Simulation summary

WC run on ordered Ag2Te0.5Se1.5S (space group Cm) (remark: doubtful: it includes the strain energy of another functional's geometry) finished: mixing energy relative to Ag4TeSe5 and Ag4TeS5 in the I4/m structure = 3.327 meV per atom
PBEsol run on ordered Ag2Te0.5Se0.5S2 (space group Cm) (remark: doubtful: the cell and its end members may not have kept one structure) finished: mixing energy relative to Ag4TeSe5 and Ag4TeS5 in the I4/m structure = 3.307 meV per atom